DFT results

- Sr2CaAg6 [P6/mmm]: GGA-PBEsol density of states within about 0.2 eV of the Fermi level 0.362 states/eV per atom
- RbVO3 [Pbcm], (010) slab, slab thickness = 17.0 Å: r2SCAN meta-GGA surface energy 0.26 J/m2
- La2RuAgC [P4/mmm], Mg_Ag, substitution level 1/6: HSE06 hybrid DFT substitution energy 0.35 eV
- Zr2NbCN2 [P-3m1]: r2SCAN meta-GGA lattice constant a 3.237 Å, lattice constant c 7.871 Å
- RbScGeBr6 [P312]: r2SCAN meta-GGA (remark: doubtful: it includes the strain energy of another functional's geometry) energy of formation -1.65 eV/atom
- Ti2TaNbC2 [P3m1]: optB88-vdW (remark: doubtful: it includes the strain energy of another functional's geometry) energy of formation -0.64 eV/atom
- Pb7Se4Te3 [Cm], Te_i⁰, 42 atoms per supercell, pure elements as reference: MACE-MPA-0 (machine-learned potential) defect formation energy 1.70 eV
- Cu2InGaSe2Te2 [C2], (100) slab, slab thickness = 8.8 Å: HSE06 hybrid DFT mean distance to the nearest neighbour 2.506 Å, distance between the film's outermost nuclei 8.953 Å, shortest distance between two atoms 2.364 Å
- TaW3S7Te [P1], Vac_S⁰ (site 4 of 7), 24 atoms per supercell, pure elements as reference: r2SCAN meta-GGA (remark: doubtful: it includes the strain energy of another functional's geometry) defect formation energy 3.17 eV
- MgMoN2 [P63/mmc], Ag substituting for Mo, 1 in 8: optB88-vdW (remark: doubtful: the moment doesn't fit the electron count, so bands are partly filled on this k-mesh) calculated gap between filled and empty levels 0.000 eV
- In2Al5As6Sb [Cm], neutral Al vacancy (site 2 of 5), 42-atom cell, from the pure elements: vdW-DF-cx (remark: doubtful: it includes the strain energy of another functional's geometry) defect formation energy 3.58 eV
- Re2WNi12 [I4/m]: MACE-MPA-0 (machine-learned potential) elastic Debye temperature 454.5 K